Computed values

PBEsol+D3 predicts that a 2D sheet of InS (+1.5% in-plane biaxial strain) has an electron affinity of 4.56 eV.

DFT (LDA) predicts that HfN (space group P6$_{3}$/mmc, #194) (pressure: 5 GPa, input prototype: NiAs) has a calculated band gap of 0.00 eV. In experiments on HfN (Fm-3m) at ambient pressure, the band gap is 0 eV (a metal, no gap).